Simulation summary

Calculations on FeGa2Sn in C2/m with r²SCAN yield a maximum magnetic moment on an individual atom of 2.79 μ_B, a magnetization of 0.36 T and a Fermi-level spin polarization magnitude of 9 %.
Calculations on Zr3SiC2 in P6_3/mmc, No. 194 with r²SCAN yield a total magnetic moment per atom of 0.0 μB/atom.
Calculations on Hf2NbFe in P4/nmm, No. 129 with r²SCAN (remark: the magnetic order is undecided) yield a total magnetic moment per atom of 0.2 μB/atom.
Calculations on LiC10 in Cmmm, No. 65 with r²SCAN yield an E_form of 0.0 eV/atom.
Calculations on Mg2Fe2O5 in P-3m1 with r2SCAN, by a search for non-collinear orders yield a net magnetic moment (non-collinear calculation) of 0.00 μB per formula unit.
Calculations on Co5Ga6 in Immm, No. 71 with r²SCAN yield a maximum magnetic moment on an individual atom of 0.80 μ_B, a magnetization of 0.00 T and a Fermi-level spin polarization magnitude of 0.00 %.
With HSE06, we obtain for K4UO2(CO3)3 in C2/c, No. 15 a total magnetic moment per atom of 0.0 μB/atom.
Calculations on Cs2HgSn in I-4c2, No. 120 with HSE06 yield a theoretical electronic band gap of 0.0 eV.
Calculations on YPtAl in P-6m2 with r²SCAN yield a mass density of 8.36 g/cm³, an E_hull (compound itself excluded from the hull) of 145 meV/atom, a cohesion energy of 5.56 eV/atom and an electronic DOS g(EF) of 0.66 per eV per atom.
Calculations on AlPO4 in P2_1/c, No. 14 with HSE06 yield a theoretical Eg^dir of 7.79 eV.
With r²SCAN, we obtain for Ga2SiO3 in P2_1, No. 4 a total magnetic moment per atom of 0.0 μB/atom.
With r2SCAN+rVV10, we obtain for GeV2S7 in P1, No. 1 an E_form of -0.6 eV/atom.
Calculations on Rh2GaAs (0 1 1) in Pmn2_1, No. 31 with r²SCAN yield a surface formation energy of 1.4 J m⁻².
Calculations on Cd4Nb2O9 in P3c1, No. 158 with r²SCAN yield an E_form of -2.0 eV/atom.
Calculations on ScNiCuAl (1 1 1) in F-43m, No. 216 (nonmagnetic calculation) with r²SCAN yield a surface formation energy of 1.7 J m⁻².
Calculations on CoFe2Sc2O7 in P6_3mc, No. 186 with r2SCAN+U yield a cell volume per atom of 11 Å³ per atom.
Calculations on BaSrCrRuO6 in P6_3mc, No. 186 with r²SCAN yield a mass density of 6.13 g/cm³, an E_hull (compound itself excluded from the hull) of 15 meV/atom and a cohesion energy of 5.46 eV/atom.
Calculations on FeGa2Al in P2_1/c, No. 14 with r²SCAN yield a total magnetic moment per atom of 0.0 μB/atom.
Calculations on α-Cu2V2O7 with r²SCAN yield a mass density of 4.03 g/cm³, an E_hull (compound itself excluded from the hull) of 8 meV/atom and a cohesion energy of 5.25 eV/atom. In the lab, it shows a density of 3.969 g/cm³ (α, single crystal, measured density).
With r2SCAN+rVV10, we obtain for Sc2Sn3N4 in R3m, No. 160 a total magnetic moment per atom of 0.0 μB/atom.
With PBEsol, we obtain for full-Heusler Fe2CrGa a B0 of 247 GPa.
With r²SCAN, we obtain for Sr3SnOSe4 in Pa-3, No. 205 a mass density of 4.88 g/cm³, an E_hull (compound itself excluded from the hull) of 29 meV/atom and a cohesion energy of 4.34 eV/atom.
Calculations on La7Be3B39 in R3, No. 146 with r²SCAN yield a B0 of 166 GPa.
With r²SCAN, we obtain for Co3Ga in P4/mmm a B0 of 177 GPa.